Simulation summary

According to DFT (r2SCAN), As-doped Si(001) in Sb ambient (Δμ_Sb = −0.4 eV) has a surface energy γ of 0.721 J/m², a chemical potential at which the surface clears of -1.07 eV, a separation from the nearest phase boundary of 0.67 eV and a segregation energy ΔE$_{seg}$ of -1.11 eV.